DFT results

compound & system & functional & remark & result \\
\hline
low-density amorphous InGaZnO$_4$ (4.75 g/cm³) & H that isn't a hydroxyl's at an O vacancy holding two H (charge +1; with a neutral H atom or a hole on O) & HSE06 on r2SCAN geometries & not checked against measurements; a learned potential made the glass; such forms are almost never the stable ones; some sites aren't minima in HSE06; some sites ionize in HSE06 & mean ¹H Fermi contact hyperfine coupling across 4 sites 590 MHz; lowest of 4 site values of the isotropic ¹H hyperfine parameter 21 MHz; isotropic ¹H HFCC (max. of 4 sites) 1104 MHz; 1σ dispersion in the isotropic part of the ¹H hyperfine tensor over 4 sites 583 MHz \\
amorphous InGaZnO_x (In/Ga/Zn molar ratio 1/3/2) & H atom (neighbours Ga at 1.56 Å (which has 3 O), Ga at 1.95 Å (3 O); nearest O at 2.52 and 2.66 Å) at an O vacancy holding one H (charge 0; as H on metal; the missing O was bonded to 2 Ga and 1 Zn; nearest metals Ga at 1.7 Å, Zn at 1.9 Å, Ga at 1.9 Å, Ga at 2.9 Å and Zn at 3.5 Å) & LAK on r2SCAN geometries & not checked against measurements; a learned potential made the glass; this form is never the stable one in HSE06 & A$_{iso}$(¹H) 99 MHz; weakest principal hyperfine coupling to the hydrogen-1 nucleus 90.0 MHz; intermediate-magnitude principal value of the ¹H hyperfine tensor 93.0 MHz; ¹H hyperfine coupling tensor principal component (largest in magnitude) 113 MHz \\